Simulation summary

Task: estimate the r²SCAN result for a (001)-oriented Fr₂Pd₃Se₄ surface (No. 69).
Answer: γ_surf 0.07 J/m^2

Task: estimate the r2SCAN+rVV10 result for a (101)-oriented AgC₂O₂ surface (No. 14).
Answer: γ_surf 0.39 J/m^2

Q: What does PBEsol give for a (112̄0)-oriented Ca₂La₃Ge₃ surface (No. 193)?
A: The γ_surf is 0.94 J/m^2.

Q: What does r²SCAN give for a (101̄1)-oriented YHfRe₄ surface (No. 186)?
A: The γ_surf is 2.78 J/m^2.

Task: estimate the r2SCAN+U+rVV10 result for a (110)-oriented CuAu₂O₄ surface (No. 88).
Answer: γ_surf 1.56 J/m^2

Q: What does r2SCAN+rVV10 give for a (001)-oriented GaB₄As₅ surface (No. 119)?
A: The γ_surf is 1.20 J/m^2.

Task: estimate the r²SCAN result for the (001) surface of ZrSi (I41/amd).
Answer: γ_surf 2.10 J/m^2

Q: What does r²SCAN give for a (110)-oriented schafarzikite-type MgSb₂O₄ surface?
A: The γ_surf is 0.35 J/m^2.

Task: estimate the r2SCAN+rVV10 result for the (110) surface of RbDy2CuS4 (Cmcm).
Answer: γ_surf 0.76 J/m^2

Task: estimate the r2SCAN+rVV10 result for a (110)-oriented CaMgSnS₄ surface (No. 62).
Answer: γ_surf 0.76 J/m^2

Q: What does r2SCAN+rVV10 give for a (102)-oriented MgCdIn₂I₆ surface (No. 11)?
A: The γ_surf is 0.20 J/m^2.

Task: estimate the r²SCAN result for a (111)-oriented Rh₃Sn surface (No. 221).
Answer: γ_surf 1.41 J/m^2